Calculated properties

MACE-MPA-0+D3(BJ) (machine-learned potential) gives Ga replacing Al (Ga_Al) (next to 4 As) in Al3PAs2 (I-4m2, #119) (1/15 substitution) a ΔE_sub of 0.22 eV.
r2SCAN predicts that In substituting for Pb in alpha-PbF2 (Pnma) (1 in 8) (remark: doubtful: it includes the strain energy of another functional's geometry) has a ΔE_sub of 1.22 eV.
PW91 gives Ge replacing Sb (Ge_Sb) in ordered InP0.5Sb0.5 (P3m1, #156) (1/9 substitution) (remark: doubtful: it includes the strain energy of another functional's geometry) a ΔE_sub of 0.48 eV.
PBE predicts that C replacing N (C_N) (site 4 of 4) in ordered Hf1.5Zr1.5N2O3 (Cm, #8) (1/8 substitution) has a ΔE_sub of 4.23 eV.
vdW-DF-C09 predicts that N replacing S (N_S) (next to 3 Mo) in TaMoS4 (P-6m2, #187) (1/16 substitution) (remark: doubtful: it includes the strain energy of another functional's geometry) has a ΔE_sub of 1.75 eV.
SevenNet-l3i5 (machine-learned potential) predicts that As replacing Ge (As_Ge) (next to 3 Ge and 1 Si) in ordered Si0.5Ge0.5 (P21/m, #11) (in-plane biaxial strain of -1.2%, (001) orientation (pseudocubic {110}), 1-in-16 substitution) has a ΔE_sub of 0.27 eV.
revPBE+D3(BJ) gives Cl replacing O (Cl_O) (site 4 of 6) in Mg3GaAlO6 (R3m, #160) (1/24 substitution) (remark: doubtful: it includes the strain energy of another functional's geometry) a ΔE_sub of 6.98 eV.
PBEsol gives Cd substituting for Tl in NaTlIn2C2 (P-6m2) (1 in 4) a ΔE_sub of 0.57 eV.
PBE predicts that Br replacing S (Br_S) in a sheet of GaS (gallium monosulfide) (1/18 substitution) (remark: doubtful: it includes the strain energy of another functional's geometry) has a ΔE_sub of 1.65 eV.
PBE+D3(BJ) gives Se replacing S (Se_S) (site 2 of 4) in HfSnS4 (P3m1, #156) (1/16 substitution) a ΔE_sub of 0.32 eV.
PBE predicts that Ta replacing Nb (Ta_Nb) in Ca2BiNbO6 (Amm2, #38) (1/4 substitution) has a ΔE_sub of -0.41 eV.
LDA gives Cd replacing Ga (Cd_Ga) (site 3 of 3) in ordered Ga0.5Al0.5As (P3m1, #156) (1/9 substitution) (remark: doubtful: it includes the strain energy of another functional's geometry) a ΔE_sub of 1.18 eV.
LDA predicts that Sb replacing Ge (Sb_Ge) (site 1 of 2) in GeSi2N4 (Pm, #6) (1/4 substitution) (remark: doubtful: it includes the strain energy of another functional's geometry) has a ΔE_sub of 4.62 eV.
RPBE predicts that Ag replacing Cu (Ag_Cu) in chalcopyrite copper indium disulfide (1/8 substitution) (remark: doubtful: it includes the strain energy of another functional's geometry) has a ΔE_sub of 0.25 eV.
PBEsol predicts that Sb substituting for Se in 2H-WSSe (P63mc) (1 in 8) (remark: doubtful: it includes the strain energy of another functional's geometry) has a ΔE_sub of 2.31 eV.
MACE-MPA-0+D3(BJ) (machine-learned potential) predicts that Bi replacing Cd (Bi_Cd) (site 2 of 2) in Cd2SeSO8 (Pm, #6) (1/4 substitution) has a ΔE_sub of 0.29 eV.
PBEsol gives Se replacing P (Se_P) (site 2 of 2) in Ti2P (P31m, #157) (1/9 substitution) a ΔE_sub of 0.88 eV.
PBE predicts that S replacing N (S_N) (site 1 of 8) in ordered Si2.5Ge0.5N4 (Pm, #6) (1/16 substitution) has a ΔE_sub of 3.53 eV.
PET-OMat-S+D3(BJ) (machine-learned potential) gives Ga replacing Zn (Ga_Zn) in ordered Cd0.5Zn0.5Se0.5Te0.5 (R3m, #160) (1/7 substitution) a ΔE_sub of 0.65 eV.
MACE-MPA-0 (machine-learned potential) gives C replacing N (C_N) in δ-titanium(III) nitride (1/16 substitution) a ΔE_sub of 1.39 eV.
SevenNet-0 (machine-learned potential) predicts that Ge replacing Al (Ge_Al) in rhombohedral perovskite lanthanum aluminium oxide (1/8 substitution) has a ΔE_sub of 4.66 eV.
PBEsol predicts that Ta substituting for W in WMo2 (P-3m1) (1 in 9) has a ΔE_sub of -0.49 eV.
PBE+D3(BJ) predicts that Cl replacing Se (Cl_Se) in β-gallium monoselenide (P63/mmc, #194) ((0001)-oriented, in-plane biaxial strain of +2.4%, 1 of 16 sites doped) (remark: doubtful) has a ΔE_sub of 0.48 eV.
PBEsol gives Br replacing S (Br_S) (site 2 of 3) in ordered ZnS0.6Se0.4 (Cm, #8) (1/9 substitution) (remark: doubtful) a ΔE_sub of 1.73 eV.
rSCAN predicts that Ag substituting for Ni in CoNi3Si8 (Pm-3m) (1 in 6) (remark: doubtful: it includes the strain energy of another functional's geometry) has a ΔE_sub of 3.97 eV.
PBEsol predicts that Bi substituting for Se (next to 3 Mo) in TaMoSe4 (P-6m2) (1 in 16) (remark: doubtful: it includes the strain energy of another functional's geometry) has a ΔE_sub of 1.97 eV.
LDA predicts that Sn replacing Mg (Sn_Mg) (16-fold site) in Mg16ScAl12 (I-43m, #217) (1/16 substitution) (remark: doubtful: it includes the strain energy of another functional's geometry) has a ΔE_sub of 0.08 eV.
TPSS predicts that Mn substituting for Li in Na2LiF3 (P-3m1) (1 in 4) (remark: doubtful: it includes the strain energy of another functional's geometry) has a ΔE_sub of 4.71 eV.
PBEsol predicts that Mg replacing Al (Mg_Al) (site 1 of 3) in ordered Ga0.25Al0.75N (Pm, #6) (1/12 substitution) has a ΔE_sub of 3.31 eV.
PBE gives Mg replacing Ag (Mg_Ag) in AgCuIn4 (I422, #97) (1/4 substitution) a ΔE_sub of 0.03 eV.
r2SCAN+D3(BJ) gives Na replacing K (Na_K) in K2SnCl6 (potassium chlorostannate) (P21/c, #14) (1/8 substitution) (remark: doubtful: it includes the strain energy of another functional's geometry) a ΔE_sub of 0.76 eV.
PBE predicts that Se replacing Cl (Se_Cl) in a sheet of ZrNCl (zirconium chloronitride) (1/8 substitution) (remark: doubtful: it includes the strain energy of another functional's geometry) has a ΔE_sub of 2.76 eV.